Calculated properties

We ran r2SCAN on Nb2Ni (space group I4/mcm) and found that its density is 8.689 g/cm³, its mean distance to the nearest neighbour is 2.565 Å, its lattice constant a is 6.205 Å, its lattice constant c is 4.855 Å and its mean distance from Nb to its 15 nearest neighbours is 2.990 Å.
When orthorhombic Ga₃GeSe₂ (space group Immm, orthorhombic) is calculated with PBEsol, the density is 6.234 g/cm³, the mean distance to the nearest neighbour is 2.662 Å, the lattice constant a is 3.678 Å, the lattice constant b is 5.384 Å, the lattice constant c is 11.83 Å and the mean distance from the Ga site to its 6 nearest neighbours is 2.696 Å.
We ran PBEsol on ZrPbTeSe6 (space group Cm) and found that its density is 6.510 g/cm³, its mean distance to the nearest neighbour is 2.728 Å, its lattice constant a is 13.43 Å, its lattice constant b is 3.842 Å, its lattice constant c is 8.985 Å and its β of the conventional cell is 98.09 °.
We ran r2SCAN on orthorhombic InSi (space group Cmcm, orthorhombic) and found that its density is 5.478 g/cm³, its mean distance to the nearest neighbour is 2.725 Å, its lattice constant a is 3.331 Å, its lattice constant b is 15.32 Å, its lattice constant c is 3.396 Å and its mean distance from the Si site to its 12 nearest neighbours is 2.970 Å.
When orthorhombic ordered Pd₃In₁.₅Ga₀.₅Ti (space group Cmmm, orthorhombic) is calculated with r2SCAN, the density is 9.697 g/cm³, the mean distance to the nearest neighbour is 2.707 Å, the lattice constant a is 4.500 Å, the lattice constant b is 13.46 Å, the lattice constant c is 6.496 Å and the mean distance from the Ti site to its 8 nearest neighbours is 2.663 Å.
We ran PBEsol on tetragonal ZnRuBa₂N (space group P4/mmm, tetragonal) and found that its density is 6.263 g/cm³, its mean distance to the nearest neighbour is 2.566 Å, its lattice constant a is 5.646 Å, its lattice constant c is 3.786 Å and its mean distance from the Ru site to its 2 nearest neighbours is 1.893 Å.
We ran r2SCAN on orthorhombic OsPSb (space group Pmn2₁, orthorhombic) and found that its density is 10.50 g/cm³, its mean distance to the nearest neighbour is 2.439 Å, its lattice constant a is 3.095 Å, its lattice constant b is 5.555 Å, its lattice constant c is 6.311 Å and its mean distance from the P site to its 4 nearest neighbours is 2.423 Å.
When trigonal AlGaIn₄P₆ (space group P3m1, trigonal) is calculated with r2SCAN, the density is 4.291 g/cm³, the mean distance to the nearest neighbour is 2.459 Å, the lattice constant a is 4.061 Å, the lattice constant c is 20.10 Å and the mean distance from the P site to its first shell of neighbours is 2.493 Å.